Simulation summary

At the optB88-vdW//r2SCAN+rVV10 level, the reaction RuO4 → RuO3* + O* at a full inhibitor layer of trimethoxy(phenyl)silane (bound by SiPh(OMe)3 → SiC8H11O2* + CH3O*; 1.1 per nm²), less one molecule per cell, on clean TiN(100) surface (1.78 nm² periodic slab model) (remark: not checked against measurements; other bonds change too) shows a reaction energy (from the separated reactants to the adsorbed products) of -8.30 eV.
According to rev-vdW-DF2, Ti(CH3)* dissociation to Ti(CH2)* + H* over Si-terminated TiSi(210) (lattice constants b < c < a) (remark: this method puts whole depositions too far uphill) has a reaction energy (each species adsorbed separately) of 0.35 eV.